{"formula": "O vacancy with added N near the interface of amorphous HfO2 on monolayer WSe2", "case": "depth in a-HfO₂ = 2.0 Å, relative to interface 1", "xc": "HISS", "remark": "one site in one model; shallow levels aren't counted; includes a wider rearrangement of the stack", "stable charge with the Fermi level at the VBM of monolayer WSe2 [e]": 1, "stable charge with the Fermi level at the CBM of monolayer WSe2 [e]": -1}